compound  space group  system  theory  remark  result
ZnInGaO4  R3m  substitutional platinum on the gallium site  DD-RSH-CAM  -  distance from the Pt atom to its nearest neighbour, O (charge +2) 1.87 Å; displacement of the Pt atom from the lattice site (charge +2) 0.09 Å; distance from the Pt atom to its nearest neighbour, O (charge +1) 1.97 Å; displacement of the Pt atom from the lattice site (charge +1) 0.01 Å; distance from the Pt atom to its nearest neighbour, O (charge 0) 1.99 Å; displacement of the Pt atom from the lattice site (charge 0) 0.22 Å
ZrO2  P4_2/nmc  substitutional platinum on the zirconium site  r²SCAN  this charge state isn't settled  distance from the Pt atom to its nearest neighbour, O (charge +6) 1.89 Å; displacement of the Pt atom from the lattice site (charge +6) 0.35 Å
anatase TiO2  I41/amd  Pt on Ti's site  DD-RSH-CAM  -  distance from the Pt atom to its nearest neighbour, O (charge 0) 1.98 Å; displacement of the Pt atom from the lattice site (charge 0) 0.01 Å; distance from the Pt atom to its nearest neighbour, O (charge -1) 1.99 Å; displacement of the Pt atom from the lattice site (charge -1) 0.12 Å; distance from the Pt atom to its nearest neighbour, O (charge -2) 1.94 Å; displacement of the Pt atom from the lattice site (charge -2) 0.83 Å
corundum-type Ga2O3  -  substitutional platinum on the gallium site  r²SCAN  -  distance from the Pt atom to its nearest neighbour, O (charge +2) 1.97 Å; displacement of the Pt atom from the lattice site (charge +2) 0.15 Å; distance from the Pt atom to its nearest neighbour, O (charge +1) 2.02 Å; displacement of the Pt atom from the lattice site (charge +1) 0.13 Å
MgO  Fm-3m  interstitial platinum atom  DD-RSH-CAM  -  distance from the Pt atom to its nearest neighbour, O (charge +2) 1.93 Å; distance from the Pt atom to its nearest neighbour, O (charge +1) 1.94 Å; distance from the Pt atom to its nearest neighbour, O (charge 0) 1.95 Å